Calculated properties

GGA-PBEsol run on HgFr4AsP [P2_1/m, no. 11] (remark: doubtful: it relaxed to a cell whose proportions differ from the given one's by over 8%) finished: E_mix (ref. Fr4HgP2 and Fr4HgAs2, both R-3m) = 0.401 meV/atom
GGA-PBEsol run on Hg2Fr8AsP3 [Pm, no. 6] (remark: doubtful: it relaxed to a cell whose proportions differ from the given one's by over 8%) finished: E_mix (ref. Fr4HgP2 and Fr4HgAs2, both R-3m) = 0.487 meV/atom
HSE06 run on Hg2Fr8As3P [Pm, no. 6] finished: E_mix (ref. Fr4HgP2 and Fr4HgAs2, both R-3m) = 0.499 meV/atom